Calculated properties

- a-InGaZnO<sub>4</sub> (cooling rate 270 K/ps), Ga atom (neighbours O at 1.84, 1.91 and 1.96 Å; H at 1.56 Å; nearest metal Zn at 3.02 Å; 1.56 Å from the defect) at interstitial H (charge -1; as H on metal; nearest metals Ga at 1.6 Å, Zn at 2.5 Å, Zn at 2.8 Å, Ga at 3.1 Å and Ga at 3.2 Å): LAK on r2SCAN geometries (remark: such values missed their lab check; a learned potential made the glass; usually not the lowest form at this charge) ⁷¹Ga quadrupolar coupling constant C_Q -29.4 MHz, quadrupolar asymmetry 0.18